First-principles data

AcRhH₃ in Pm-3m by PBEsol, harmonic => minimum PBEsol ω_opt at Γ (< 0 if imaginary) 97 1/cm, PBEsol maximum zone-center phonon frequency without the nonanalytic term 911 1/cm, PBEsol frequency of the softest cell-doubling mode (negative values denote imaginary modes) 56 1/cm, PBEsol minimum phonon frequency ω_min (negative if imaginary, otherwise set to 0) 0 1/cm, maximum lattice vibrational frequency at the PBEsol level 912 1/cm, ⟨ωph⟩ from PBEsol 502 1/cm
Ba₂CuN₂ in I4/mmm by PBE => magnetization M 0.18 Bohr magnetons per atom
CsGeI₂Br in Cm by r2SCAN+rVV10 => formation enthalpy -1.03 eV per atom
CaSb2S4 in R-3m by optB86b-vdW => D_calc 4.05 g cm⁻³
SrB2C2 in I4/mcm by HSE06 => calculated direct gap Eg^dir 1.41 eV
TlInSeS in P63/mmc by r2SCAN+rVV10 => magnetization M 0.00 Bohr magnetons per atom
sodium peroxide in Cmce by HSE06 => calculated direct gap Eg^dir 4.79 eV
SrMoO₂N in Pmma by r2SCAN => spectral width of the transparent region above the lowest plasmon frequency 1.05 eV, width of the photon-energy range with indefinite permittivity 0.64 eV, chroma 21, perceptual lightness L* 58, CIELAB a* 16, b* value 13